formula	system	functional	remark	core-level Cl 2p3/2 binding-energy shift (relative to Cl bonded to Zr in gaseous ZrCl4) [eV]
InGaZnO₄ (amorphous, 6.9 surface OH per nm²)	Cl atom (bonded to Zr; accepting an H bond from O; Cl-Zr 2.44 Å) of intact adsorbed ZrCl4, coverage 0.86 × 10¹⁴ cm⁻²	HSE06 ΔSCF on r2SCAN+rVV10 geometries	not checked against measurements; one small patch, and a learned potential made the glass; the surface is metastable, as it has a lower form; a bond of the surface opens	-3.59